[AMSET (r²SCAN's bands fitted to HSE06's, with spin-orbit coupling)] Ba2HgCdTe4 [P21/m], temperature: 300, bands: hse06, carriers: electrons, doping: 19: Seebeck coefficient calculated with AMSET at 300 K and an electron concentration of 10¹⁹ cm⁻³ = -195 μV K⁻¹
[AMSET (r²SCAN's bands fitted to HSE06's, with spin-orbit coupling)] ordered Hg0.2Zn0.8Te [#44], temperature: 300, bands: hse06, carriers: electrons, doping: 19: Seebeck coefficient calculated with AMSET at 300 K and an electron concentration of 10¹⁹ cm⁻³ = -80 μV K⁻¹